{"compound": "zinc blende cadmium selenide", "space_group": "F-43m, no. 216", "measured": "CdSe (F-43m): Young's modulus 53 GPa (film, on GaSb (211)B substrate, nanoindentation); CdSe (P63mc): shear modulus 15.3 GPa", "method": "GGA-PBEsol", "shear modulus (Hill average) [GPa]": 15.30, "Young's modulus (Hill average) [GPa]": 41.82, "energy relative to the wurtzite structure [meV/atom]": -1.10}
{"compound": "GeO8Si2Sn", "space_group": "Immm, no. 71", "method": "GW (G0W0 from PBE)", "computed smallest direct gap [eV]": 4.729}
{"compound": "GaSe (gallium(II) selenide)", "system": "two-dimensional structure", "method": "DFT-LDA", "electron affinity [eV]": 3.77}
{"compound": "Al3Ga4N4P3", "space_group": "Cm, no. 8", "method": "GGA-PBEsol", "formation energy [eV per atom]": -0.60}